First-principles data

At the LDA level, the (010) ordered ZnS0.4Se0.2Te0.4 surface in Cm, monoclinic (4.0 Å film) shows an EA of 3.13 eV.

According to r²SCAN, the (11-20) surface of YScCS in R3m (8.9 Å film) has an EA of 3.09 eV.

According to HISS, the (11-20) facet of magnesium lanthanum manganese oxide MgLa2MnO6 in R-3, rhombohedral (5.5 Å film) has an EA of 3.92 eV.

At the PBEsol level, the (001) surface of BiAlO3 in Pcca (4.9 Å film) shows an EA of 2.67 eV.

According to AM05, the (100) ordered Mg0.4Cd0.6S0.6Se0.4 surface in Imm2, orthorhombic (4.2 Å film) has an EA of 3.30 eV.

According to LDA, the (10-10) facet of potassium yttrium telluride KYTe2 in R-3m, rhombohedral (7.7 Å film) has an EA of 4.19 eV.

At the HSE06+D3(BJ) level, a free-standing 2D crystal of ordered W0.6Mo0.4SSe in Cm, monoclinic (2 layers) (remark: doubtful) shows an EA of 3.72 eV.

At the r²SCAN+rVV10 level, a sheet of Ge2PtSe2Te2 in C2/m (3 layers) shows an EA of 4.93 eV.

At the r²SCAN+D3(BJ)-ATM level, the (100) surface of Li2BaGeO4 in I-42m (13.4 Å film) shows an EA of 2.47 eV.

According to LAK, a neutral antimony monovacancy (V(Sb)) in a sheet of SbTeCl (36-atom cell) (remark: doubtful) has an EA of 4.94 eV.

According to PBEsol, the (101) cristobalite-type germanium(IV) oxide surface in P4_12_12, tetragonal (8.2 Å film) has an EA of 5.25 eV.

At the r²SCAN level, a (100) film of Ba2SrS3 (about 11 Å thick ({110} on the underlying cubic axes), with Ra for the outermost Ba) shows an EA of 1.55 eV.

According to HSE12, the (100) surface of Cs2IrCl4Br2 in I4/mmm (7.4 Å film) (remark: doubtful: this k-mesh is coarse for a metal) has an EA of 5.53 eV.

At the HSE06 level, the (10-11) facet of Sr-Ca-Bi compound SrCa8Bi6 in R-3, rhombohedral (14.8 Å film) shows an EA of 2.71 eV.

According to PBEsol, the (010) facet of indium titanium fluoride In2TiF6 in C2/m, monoclinic (15.0 Å film) has an EA of 4.60 eV.

According to LDA, the (100) ordered Mg0.5Zn0.5O surface in Pmma, orthorhombic (14.8 Å film) has an EA of 3.16 eV.